Computed values

Q: What does r2SCAN+rVV10 give for C12H11N3 (P21, no. 4)?
A: The energy above the convex hull is 244 meV per atom, the energy of cohesion is 5.05 eV per atom and the volumetric mass density is 1.35 g cm⁻³.

Q: What does r2SCAN+rVV10 give for KGeBrF2 (P21/m, no. 11)?
A: The main component V_zz of the EFG tensor at F is 10.5 ×10²¹ V/m² and the F quadrupolar asymmetry parameter η_Q is 0.02.